Calculated properties

We ran r2SCAN on Zr5Sb3O [P63/mcm] and found that its O 2p orbital occupancy per atom is 4.9 and its mean energy of the filled oxygen 2p states measured from the Fermi level is -6.56 eV.

When Ca<sub>4</sub>Al<sub>5</sub>Ge<sub>6</sub> (calcium aluminum germanide) [Cmc2<sub>1</sub>, No. 36] is calculated with r2SCAN, the Al 3p orbital occupancy per atom is 2.0, the mean energy of the filled aluminum 3p states measured from the Fermi level is -4.90 eV, the Ge 4s orbital occupancy per atom is 1.4, the mean energy of the filled germanium 4s states measured from the Fermi level is -8.93 eV, the Ge 4p orbital occupancy per atom is 3.5 and the mean energy of the filled germanium 4p states measured from the Fermi level is -3.08 eV.

When Rb3PbZn2F9 [P-3m1] is calculated with r2SCAN, the Zn 3d orbital occupancy per atom is 10, the VBM-referenced center of mass of the occupied Zn 3d partial DOS is -3.99 eV, the F 2p orbital occupancy per atom is 5.8 and the VBM-referenced center of mass of the occupied F 2p partial DOS is -3.19 eV.

When Y2ScGe2 [P4/mbm] is calculated with r2SCAN, the Ge 4p orbital occupancy per atom is 3.2 and the mean energy of the filled germanium 4p states measured from the Fermi level is -2.52 eV.

We ran r2SCAN+rVV10 on C<sub>6</sub>H<sub>10</sub>O<sub>3</sub>N<sub>2</sub>·H<sub>2</sub>O [P1, No. 1] and found that its N 2p orbital occupancy per atom is 3.8 and its VBM-referenced center of mass of the occupied N 2p partial DOS is -5.13 eV.

We ran r2SCAN on V<sub>6</sub>WGe (vanadium tungsten germanide) [Amm2, No. 38] and found that its Ge 4p orbital occupancy per atom is 3.3 and its mean energy of the filled germanium 4p states measured from the Fermi level is -3.73 eV.

We ran r2SCAN on YbC6 [P63/mmc] and found that its Yb 5d orbital occupancy per atom is 1.2, its mean energy of the filled ytterbium 5d states measured from the Fermi level is -3.17 eV, its Yb 4f orbital occupancy per atom is 13.8, its mean energy of the filled ytterbium 4f states measured from the Fermi level is -0.82 eV, its C 2p orbital occupancy per atom is 2.9 and its mean energy of the filled carbon 2p states measured from the Fermi level is -8.12 eV.

We ran r2SCAN on monoclinic aluminium niobate and found that its Al 3p orbital occupancy per atom is 0.6, its VBM-referenced center of mass of the occupied Al 3p partial DOS is -3.56 eV, its Nb 4d orbital occupancy per atom is 2.5, its VBM-referenced center of mass of the occupied Nb 4d partial DOS is -3.43 eV, its O 2p orbital occupancy per atom is 4.9 and its VBM-referenced center of mass of the occupied O 2p partial DOS is -2.22 eV.